{"compound": "hydroxylated m-HfO2(-111) with terminal and bridging OH coverages of 2.3 and 2.3 nm⁻²", "system": "surface Hf atom (bonded to 6 O, and to F of the adsorbate; 1.6 Å below the adsorbate-free surface's top heavy atom; one of 2 alike) beside intact adsorbed HfF4, coverage 0.76 per nm²", "method": "r²SCAN on r²SCAN+rVV10 geometries", "Bader atomic charge q(Hf) in the electronic ground state [e]": 2.68, "Bader charge of Hf with the core hole (hole charge included) [e]": 2.85}